{"formula": "HfTi3As2P2", "sg": "P3m1, trigonal", "xc": "r²SCAN", "density of states within about 0.2 eV of the Fermi level [states/eV per atom]": 0.339}